DFT results

| compound | space group | case | functional | calculated VBM–CBM gap [eV] | expt. |
|---|---|---|---|---|---|
| ZnSnSb2 | I-42d | -1% uniaxial strain along [110] | HISS | 0.87 | unstrained ZnSnSb2 (chalcopyrite, I-42d): band gap = 0.4 eV |